Calculated properties

Compound & Space group & Functional & Result \\
\hline
K4Co(PO4)2 & C2/m & r2SCAN+U & first-neighbor distance r(P–O) 1.54 Å; first-neighbor distance r(Co–O) 2.12 Å; first-neighbor distance r(K–O) 2.59 Å \\
Li2BeH4 & P21/c & r²SCAN & CBM effective mass 0.71 m_e \\
AmSbO4 & P21/c & r²SCAN & CBM effective mass 4.30 m_e \\
Mg4AuZn3 & R-3m & r²SCAN & formation energy from the elements -0.22 eV/atom \\